When PdAuSn8 [C222] is calculated with PET-OMAD-S (machine-learned potential), the formation energy is -0.2 eV/atom.
We ran SevenNet-0 (machine-learned potential) on In2MgSb [Cm] and found that its formation energy is -0.1 eV/atom.
When Al2Sn [P6222] is calculated with r²SCAN+SOC (remark: doubtful: it includes the strain energy of another functional's geometry), the formation energy is 0.3 eV/atom.
We ran PET-OMat-S (machine-learned potential) on Pt10TlInAsP [Pmm2] and found that its formation energy is -0.3 eV/atom.
We ran SevenNet-l3i5 (machine-learned potential) on La2S3Sc [Immm] and found that its formation energy is -2.0 eV/atom.
When a freestanding sheet of Br2NbSSe [P-1] (1 layer) is calculated with LDA (remark: doubtful: it includes the strain energy of another functional's geometry), the formation energy is -1.1 eV/atom.
We ran PBEsol+D3(BJ) on Cd6SeTe5 [Cm] (remark: doubtful: it includes the strain energy of another functional's geometry) and found that its formation energy is -0.3 eV/atom.
When CaMn4Se8Zn [F-43m] is calculated with vdW-DF (remark: not the ground state; doubtful: it includes the strain energy of another functional's geometry), the formation energy is -0.6 eV/atom.
When AsCo2KSb [I4mm] is calculated with PBEsol, the formation energy is -0.3 eV/atom.
When B2 CoFe is calculated with PBE, the formation energy is -0.1 eV/atom.
We ran PET-MAD-S 1.6 (machine-learned potential) on Br4CdF2Zn2 [I4/mmm] and found that its formation energy is -1.5 eV/atom.
When rhombohedral lanthanum gallate [R-3c] is calculated with revPBE, the formation energy is -2.6 eV/atom.
When IPZn2 [R3m] is calculated with SevenNet-0+D3(BJ) (machine-learned potential), the formation energy is -0.4 eV/atom.
When ordered Hf2.5Ti0.5CrN4 [I4/mmm] is calculated with PET-OMat-S (machine-learned potential), the formation energy is -1.5 eV/atom.
We ran r2SCAN on ordered W0.5Mo0.5Ge0.5Si1.5 [Amm2] and found that its formation energy is -0.3 eV/atom.
We ran r²SCAN+rVV10 on indium monotelluride [P63/mmc] and found that its formation energy is -0.4 eV/atom. As measured, InTe (I4/mcm) has a formation enthalpy of -17.2 kcal/mol (298 K).
We ran PBEsol on B2Co3Ni [Cmmm] and found that its formation energy is -0.3 eV/atom.
When a freestanding sheet of BrGaS [Pmmn] (1 layer) is calculated with MS2 (remark: doubtful: it includes the strain energy of another functional's geometry), the formation energy is -0.7 eV/atom.
We ran r²SCAN+D3(BJ) on Sn4SiGe5 [R3m] (remark: doubtful: it includes the strain energy of another functional's geometry) and found that its formation energy is 0.1 eV/atom.
When PdPtSTe [R3m] is calculated with r²SCAN+D3(BJ), the formation energy is -0.3 eV/atom.
We ran PBE on ordered Mg1.5Zn0.5In [P-62m] and found that its formation energy is 0.0 eV/atom.
We ran PBEsol on AlGaSb2 [C222] and found that its formation energy is 0.0 eV/atom.
We ran LDA on SnGeSi6O16 [C2/m] and found that its formation energy is -2.9 eV/atom.
We ran SevenNet-l3i5+D3(BJ) (machine-learned potential) on ordered In0.5Ga0.25Al0.25Sb [Cm] and found that its formation energy is -0.1 eV/atom.